{"compound": "intermetallic TiTaPdAu", "space_group": "P4mm, no. 99", "method": "r2SCAN meta-GGA", "unscreened Drude plasma energy [eV]": 4.30, "minimum unscreened plasma energy over polarizations [eV]": 3.20, "lowest plasmon energy [eV]": 13.19, "solar energy absorption of an opaque layer [%]": 44, "daylight transmission at 10 nm thickness [%]": 17, "spectral width of the indefinite-permittivity range [eV]": 0.00}
{"compound": "In3GaSn4", "space_group": "P4/mmm", "method": "r2SCAN meta-GGA", "Fermi-level density of states g(E_F) in the presence of SOC [per eV per atom]": 0.46}
{"compound": "intermetallic GdSn3", "space_group": "Pm-3m, no. 221", "method": "r2SCAN meta-GGA", "formation energy from the elements [eV/atom]": -0.4, "experiment": "formation enthalpy = -48.78 kcal/mol (AuCu3 type, 298 K, DTA)"}
{"compound": "barium lanthanum niobium oxide Ba4LaNb3O12", "space_group": "Fmm2, no. 42", "method": "r2SCAN meta-GGA", "volume per atom [A^3/atom]": 15}